Formula; Space group; Functional; Energy separation ΔE to the next valence band [eV]
Li8SnO6; R-3; r²SCAN; 0.00
strontium metatantalate; P-31m; r²SCAN; 0.02
K2BO2(OH); Pnma; r²SCAN; 0.00
HgSiPH; P3m1; r²SCAN+rVV10; 1.74